{"formula": "Y2PdPt3Si4", "sg": "P-4m2", "xc": "r²SCAN", "formation energy [eV per atom]": -1.14}